compound, space group, method, remark, heat of formation [eV atom⁻¹]
Ba3Zn3AsPTeO14, P3, PBEsol+D3(BJ), doubtful: it includes the strain energy of another functional's geometry, -2.1
Cd3PbSe4, Pm-3m, PET-OMAD-S (machine-learned potential), -, -0.4
InAlSb2, I-42d, PET-OMAD-S (machine-learned potential), -, -0.1
GaAl2PAs2, Cm, DFT-PBEsol, -, -0.4
MgAl3Si8, R-3m, PET-OMat-S (machine-learned potential), -, 0.2
CdAl2S2O2, Imma, DFT-PBEsol, -, -1.6
TlIn2P3, P3m1, DFT (r2SCAN), doubtful: it includes the strain energy of another functional's geometry, -0.2
Ge2SnSi3N8, C2, SevenNet-l3i5 (machine-learned potential), -, -0.4
MgZnAl4Se8, F-43m, SevenNet-l3i5 (machine-learned potential), -, -0.9
GeSiO4, C2221, optB88-vdW, doubtful: it includes the strain energy of another functional's geometry, -2.1
ZnCuRh4O8, F-43m, MACE-MPA-0 (machine-learned potential), -, -0.9
GaAl4As5, R3m, PBE+D3(BJ), doubtful: it includes the strain energy of another functional's geometry, -0.4